At the DFT-PBEsol level, NbZr2Te6 [C2/m] shows a volume of 27 Å³ per atom. According to SevenNet-0 (machine-learned potential), argutite (GeO2) (-3% biaxial strain in the (001) plane, other dimensions held) has an energy relative to the unstrained cell of 24.11 meV/atom and a mean in-plane stress, positive in tension of -14.42 GPa. According to DFT (r2SCAN), V3MoO8 [Cm] has a shortest distance from Mo to its first shell of neighbours of 1.923 Å and a longest distance from Mo to its first shell of neighbours of 2.163 Å. At the rVV10 level, Sn2S2SeTe [P3m1] (on the lattice of Mo2S2SeTe) (remark: without LO-TO splitting) shows a highest zone-center phonon of 359 cm⁻¹. According to DFT (LDA), wurtzite CuH has a calculated band gap of 0.6 eV. According to SevenNet-l3i5+D3(BJ) (machine-learned potential), Al3ScO6 [R3] has an elastic constant C44 of 114.9 GPa, a Poisson's ratio (Hill average) of 0.274, a longitudinal speed of sound in a polycrystal of 9.712 km/s, a transverse speed of sound in a polycrystal of 5.417 km/s and an elastic Debye temperature of 854.5 K. At the PBE+D3(BJ) level, InTe [P63/mmc] (at 2 GPa) shows a lattice constant a of 4.224 Å, a lattice constant c of 17.12 Å, a density of 6.086 g/cm³, a mean distance to the nearest neighbour of 2.789 Å and a mean distance from the Te site to its 3 nearest neighbours of 2.829 Å. Measurements on InTe (tetragonal, I4/mcm) at ambient pressure find a density of 6.29 g/cm³. According to SCAN, AlGaN2 [P4/mmm] (+1.6% biaxial strain in the (001) plane) has an energy relative to the unstrained cell of 5.984 meV/atom and a mean in-plane stress, positive in tension of 7.008 GPa. At the HSE06@PBE level, Al4PAs3 [Pmm2] shows a calculated band gap of 2.0 eV. According to DFT-PBEsol, TiZrO4 [P-4m2] (at 2.5 GPa) has a change in volume of -1.352 %. According to DFT (LDA), LiF [Fm-3m] has a calculated smallest direct gap of 9.550 eV. Experimentally, it has a band gap of 13.7 eV (rock salt, mostly low-temperature values). According to PET-OMat-S (machine-learned potential), Ag2LiGe [Fm-3m] has a bulk modulus of 65 GPa. At the DFT-PBE level, ZrCu [Cm] (-0.75% biaxial strain in the (001) plane) shows a longest distance from Zr to its first shell of neighbours of 3.282 Å and a strain normal to the (001) plane of 1.136 %. At the DFT-PBE level, PbSn2C3 [P3m1] (-1% uniaxial strain along [0001]) (remark: doubtful: the gap is so narrow that the bands may be crossed or inverted) shows a calculated band gap of 0.1 eV. At the HSE06+D3(BJ) level, ReSTe [F-43m] shows a calculated band gap of 0.6 eV. At the PET-OMAD-S+D3(BJ) (machine-learned potential) level, Sc3InO6 [R3] (+1% biaxial strain in the (0001) plane) shows an energy relative to the unstrained cell of 2.511 meV/atom and a mean in-plane stress, positive in tension of 3.543 GPa.